Task: estimate the r2SCAN+SOC result for Mg₃Pd₄In₂ [P-3m1, no. 164].
Answer: heat of formation -0.6 eV per atom

Q: What does rVV10 give for antiperovskite Ti₃InN (+2% isotropic strain within the (001) plane)?
A: The volume per atom is 15 Å³/atom.

Q: What does r²SCAN give for BGa₄P₄Sb [R3m, no. 160]?
A: The calculated electronic band gap is 0.0 eV.

Task: estimate the PBEsol result for ScTaN₂O [Ima2, no. 46].
Answer: conduction-band effective mass 0.39 m_e

Task: estimate the optB88-vdW result for In₄NSbPAs [Cm, no. 8] (uniaxial strain ∥ [010]: +1.5%).
Answer: E(ε) − E(0) 0.593 meV atom⁻¹ and axial stress under uniaxial loading (tensile positive) 0.615 GPa

Q: What does r²SCAN give for NaBeP [P4/nmm]?
A: The conduction-band effective mass is 0.45 m_e.

Q: What does PET-OMat-S (machine-learned potential) give for In5GaP5As [P3m1] (-1% biaxial strain in the (11-20) plane) (remark: without LO-TO splitting)?
A: The ω_max(Γ) is 346 1/cm.

Q: What does PET-OMat-S (machine-learned potential) give for AuIrS₂ [R-3m, no. 166]?
A: The softest optical mode frequency at q = 0 (negative if unstable) is 74.65 1/cm.

Q: What does PBEsol+SOC give for ZrSi₄C₅ [P3m1, no. 156] (remark: doubtful)?
A: The directional harmonic mean hole mass ⟨1/m_h*⟩⁻¹ is 0.729 m_e.

Task: estimate the PBEsol result for LaHfNbO₆ [P-31c, no. 163] (-1% isotropic strain within the (0001) plane).
Answer: volume per atom 14 Å³/atom

Q: What does rVV10 give for Al₃GaTe₂SeS [Cm, no. 8]?
A: The directional harmonic mean hole mass ⟨1/m_h*⟩⁻¹ is 0.409 m_e, the shear modulus (VRH average) is 14.46 GPa, the VRH-averaged elastic modulus E is 36.83 GPa, the highest Γ-point phonon frequency of the simulation cell is 431.6 1/cm and the ν (Hill average) is 0.274.

Task: estimate the SCAN+rVV10 result for K₂SnTaO₆ [Fm-3m, no. 225].
Answer: volume per atom 13 Å³/atom

Q: What does PET-OMAD-S (machine-learned potential) give for MgSnS₃ [Pnma, no. 62]?
A: The shear modulus (VRH average) is 25.13 GPa, the VRH-averaged elastic modulus E is 67.27 GPa, the ν (Hill average) is 0.338, the v_L (polycrystal) is 5.118 km s⁻¹, the polycrystalline shear wave velocity is 2.529 km s⁻¹ and the Debye temperature from elastic wave velocities is 310.3 K.

Q: What does optB88-vdW give for MgY2Rh [P4/mmm]?
A: The volume per atom is 24 Å³/atom.

Task: estimate the PET-OMat-S (machine-learned potential) result for InAuSb2 [P-4m2] (on the lattice of InGaSb2).
Answer: softest optical mode frequency at q = 0 (negative if unstable) 22.93 1/cm

Task: estimate the SevenNet-0+D3(BJ) (machine-learned potential) result for Sc2GaAl2N5 [R3m] (remark: without LO-TO splitting).
Answer: ω_max(Γ) 761 1/cm